According to PBEsol, the (110) surface of Ti2CrRh [P4/mmm] (6.4 Å film) has a density of states within about 0.2 eV of the Fermi level of 1.093 states/eV per atom, a spin polarisation near the Fermi level of -27.33 % and a largest spin moment on one atom of 2.005 μB.